Within r2SCAN, an O atom (bonded to 2 Ga and 1 Zn; 2.87 Å from the defect) at an O vacancy holding one H (charge -1; as H on metal; the missing O was bonded to 2 In, 1 Ga and 1 Zn; nearest metals In at 1.9 Å, Ga at 1.9 Å, Zn at 2.0 Å, In at 2.7 Å and Ga at 3.6 Å) in amorphous InGaZnO4 quenched at 270 K/ps (remark: not checked against measurements; a learned potential made the glass; it may ionize in a larger cell; metals trap two of the electrons, and in HSE06 such forms are almost never as stable as charge +1; without the cell's charged background, about 0.2 eV higher per unit of positive charge; with the core hole its sign may differ) is found to have an initial-state O 1s core-level shift (CLS) from the mean O binding energy in the defect-free film of 0.13 eV and an initial-state O 1s core-level binding energy shift relative to the same atom in the defect-free structure of -0.13 eV.